DFT results

## SnSi23Se48 [C2]
DFT-HSE06 results
calculated band gap: 2.30 eV

## cubic perovskite InLaO3
DFT-HSE06 results
calculated band gap: 3.24 eV